rhombohedral Sb [R-3m], -1% biaxial strain in the (11-20) plane | r²SCAN | lattice parameter along the a axis: 4.314 Å | lattice parameter c: 11.50 Å | ρ_calc: 6.494 g cm⁻³ | average distance from each atom to its closest neighbor: 2.909 Å | shortest Sb–X distance (X in the first shell): 2.909 Å | longest Sb bond length in the first coordination shell: 2.922 Å [expt.: unstrained Sb (rhombohedral, R-3m): density 6.7 g/cm³ (293 K); unstrained Sb (trigonal, R-3m): a = 4.307, c = 11.273 Å]
AuInPd [R-3m] | r²SCAN | lowest ω_opt(Γ) (< 0 if imaginary): 29.38 cm⁻¹